First-principles data

F at the asymmetric 61.9° grain boundary (1 -5 5)/(-7 -1 1) (Σ17) in fluorite CoSi2 (minimum-energy arrangement found, solute density 3.96 atoms nm⁻²) was studied in DFT-r2SCAN (remark: not checked against measurements; the solute changed the boundary's structure; a lower structure may exist), where its total segregation energy divided by the number of solute atoms (from the most stable site in bulk CoSi2, negative if bound) equals -1.81 eV.